First-principles data

r2SCAN-D4//ωB97X-D3(BJ) gives the gas-phase dissociative ionization e⁻ + SiMe3(OAc) → SiMe3⁺ + OAc + 2 e⁻ (remark: not checked against measurements) a thermochemical threshold at 0 K of 11.09 eV. ωB97M(2) with measured sublimation enthalpies and rev-vdW-DF2's formation energy of the solid predicts that the reaction Mo(PF3)6(g) + 2/3 Si3H8(g) → MoSi2(s) + 6 PF3(g) + 8/3 H2(g), per Mo(PF3)6 consumed (remark: the same calculation in ωB97M-V missed its lab check) has a ΔH_rxn(298 K) of 0.99 eV. DFT-HSE06 predicts that polar orthorhombic (Pca21) ZrO2 with Al on 3.12% of the cation sites, Gd on 3.12% of the cation sites and compensating vacancies on 1.56% of the O sites (stress-free, one quasi-random Zr30AlGdO63 cell, single domain, axis 1 the long one and 3 along the polarization as counted from fluorite) (remark: not checked against measurements) has an elastic modulus C44 of 79 GPa, an elastic modulus C55 of 62 GPa and an elastic modulus C66 of 103 GPa. rev-vdW-DF2//r2SCAN+rVV10 gives MoO2Cl2 adsorbed on a full inhibitor layer of butylphosphonic acid (bound by BuPO3H2 + OH* → PC4H10O3* + H2O; 4.5 per nm²), less one molecule per cell, on hydroxylated monoclinic ZrO2(-111) with 4.5 bridging OH nm⁻² (1.33 nm² supercell) (remark: not checked against measurements; includes a rearrangement of the surface; the reference layer relaxed to a lower form) a molecular adsorption energy (negative if bound) of -0.52 eV. r2SCAN+rVV10 predicts that a free-standing (010) film of 6 cation layers cut from antipolar orthorhombic (Pbca) Hf0.5Zr0.5O2 (indexed on a 10.0 × 5.2 × 5.1 Å cell, Hf and Zr in alternate planes, at -3% biaxial strain, bare) (remark: not checked against measurements) has a mean cation Bader charge QB in cation layer 1 from the surface, averaged over the upper and lower faces of 2.58 e, a mean cation Bader charge QB in cation layer 2 from the surface, averaged over the upper and lower faces of 2.65 e and a mean cation Bader charge QB in cation layer 3 from the surface, averaged over the upper and lower faces of 2.66 e. PBEsol on HSE06 geometries predicts that Zn on Si's site next to interstitial Cu in diamond cubic Si (Fd-3m) (charge +1, spin 1, about C3v symmetry, nucleus: Cu with 1 Zn at 2.34 Å and 6 Si at 2.55 to 2.58 Å, part of the defect, 2.58 Å from the atom with the most spin) (remark: transition-metal guests' couplings missed their lab check; the ground state is unsure; probably depends on the cell's size; much of the isotropic part may be the PAW potential's error; the orbital term is left out, and may be large) has a ⁶³Cu isotropic hyperfine constant of -30.2 MHz. r2SCAN+rVV10//rev-vdW-DF2 gives the dissociation of adsorbed COOH into adsorbed CO2 and H on Ru(10-11) (remark: not checked against measurements) a reaction energy at infinite separation of the adsorbed species of -0.46 eV. DFT-r2SCAN predicts that the point defect Mo_B in zinc-blende BN (+1 charge state with 2 unpaired e⁻) has an on-site IFC of Mo (isotropic) of 38.0 eV/Å². rev-vdW-DF2 predicts that tBuCOOH adsorbed on bare Mo(110) (coverage 0.89 per nm², intact) (remark: the same calculation in r2SCAN+rVV10 missed its lab check) has an adsorption energy E_ads (negative = exothermic) of -1.88 eV. binary-encounter-Bethe (BEB) theory on Hartree-Fock orbitals with an ωB97M-V threshold predicts that gaseous MnCp(OH) (name: (cyclopentadienyl)(hydroxo)manganese) (remark: not checked against measurements; its ionization threshold is unsure; Hartree-Fock's electronic state may differ from DFT's) has a σ_max (total electron-impact ionization) of 15.5 Å² and an electron energy at the ionization cross section maximum of 80 eV. DFT-r2SCAN gives Cu_Ni at the Σ5 (310)[001] STGB of CsCl-type NiAl (solute replacing Ni at 2.0 Å from the GB plane, coverage of 1 atom per 0.78 nm²) (remark: not checked against measurements) an impurity segregation energy with respect to a substitutional lattice site in bulk NiAl (negative if bound) of -0.09 eV. RPBE//r2SCAN+rVV10 gives the reaction O-H* + RuCpEt(CO)2 → O-RuEt(CO)2* + CpH (RuCpEt(CO)2 = dicarbonyl(cyclopentadienyl)(ethyl)ruthenium) on TiN(111) with a full monolayer of O at the next-layer N lattice sites and 1/3 ML H bonded to O (0.93 nm² supercell) (remark: r2SCAN+rVV10 missed its lab check on barriers; from a constrained structure, not a true saddle) an energy barrier with respect to the adsorbed state of 1.70 eV and an apparent barrier (transition state vs. separated reactants) of 1.93 eV.